Simulation summary

PBEsol run on NaHg₂GaO₄ (space group I4̄2m) finished: minimum optical phonon frequency ω_min at the Γ point (imaginary modes negative) = 36.90 cm^-1
rMGGAC run on TaP (space group I4₁md), under biaxial strain of +1.5% in the (100) plane finished: optical reflectivity at a wavelength of 589 nm = 45.76 %, optical constant n at 589 nm = 3.845, extinction coefficient κ (λ = 589 nm) = 2.209, optical constant n at 193 nm = 2.447, extinction coefficient κ (λ = 193 nm) = 2.387
HISS run on Xe (space group Im3̄m), under 1.5 GPa pressure finished: photon energy at which the absorption coefficient reaches 10 μm⁻¹ = 8.666 eV, optical reflectivity at a wavelength of 589 nm = 5.721 %, optical constant n at 589 nm = 1.629, extinction coefficient κ (λ = 589 nm) = 0.000, optical constant n at 193 nm = 1.836, extinction coefficient κ (λ = 193 nm) = 0.000 [experimental value: Xe (solid, Fm-3m) at ambient pressure: refractive index 1.443 (at 546.1 nm, solid at the triple point)]
PBEsol run on Ga₅Sb₂AsSe₃ (space group Pmm2) finished: calculated minimum vertical band gap = 0.261 eV
r2SCAN+D3(BJ) run on C₁₄H₁₄N₄O₄ (space group P1̄), under biaxial strain of +1.5% in the (001) plane finished: energy difference ΔE with respect to the unstrained lattice = 0.208 meV per atom, avg. in-plane stress (+ = tension) = 0.236 GPa
MACE-MPA-0 (machine-learned potential) run on Ni₄Pt₅Cu (space group P4/mmm) finished: volume = 13 Å3/atom
HSE06 run on Ga2Se2S (space group R3m) (remark: doubtful: the cells may differ in a second way, such as a distortion that only some of them made, so their differences needn't come from the stated change) finished: calculated bandgap = 1.9 eV
r2SCAN+D3(BJ)-ATM+SOC run on Pt₃In (space group I4/mmm), +2.4% uniaxial strain parallel to [110] finished: density of states within about 0.2 eV of the Fermi energy = 0.766 states/eV per atom, Fermi-surface average of vF = 3.165 10⁵ m/s
revTPSS run on ZrNiRh₂ (space group Pmmm) finished: density of states within about 0.4 eV of the Fermi energy = 0.948 states/eV per atom
vdW-DF2 run on chalcopyrite ZnGeP₂ (space group I4̄2d) finished: direction-averaged hole mass mh (harmonic mean) = 0.090 mₑ [experimental value: hole mass 0.5 m_e (chalcopyrite)]
r²SCAN run on φ-AgIn₂ (space group I4/mcm) finished: density of states within about 0.2 eV of the Fermi energy = 0.388 states/eV per atom
SCAN run on RuPd5 (space group C2/m) finished: density of states within about 0.2 eV of the Fermi energy = 1.515 states/eV per atom